- α-AlF3(11-20), top Al atom (originally bonded to 5 F) carrying 2 PMe3, 1.39 nm² cell: r2SCAN+rVV10 (remark: a state may be metastable) Bader charge on Al 2.56 e, combined Bader charge of the ligands 0.24 e, outward displacement Δz of the aluminum atom 0.37 angstrom, shortest bond length between the Al atom and the surface 1.77 angstrom, CN of Al to the surface (remaining bonds, excluding ligands) 4
- fluorinated alpha-Al2O3(0001), 15.3 F/nm², top Al atom (originally bonded to 3 O and 3 F) carrying 1 SCH3 (the surface has 1 F fewer), surface area of 1.37 nm² per cell: r2SCAN+rVV10 Bader charge on Al 2.58 e, combined Bader charge of the ligands -0.72 e, outward displacement Δz of the aluminum atom 0.07 angstrom, shortest bond length between the Al atom and the surface 1.77 angstrom, CN of Al to the surface (remaining bonds, excluding ligands) 5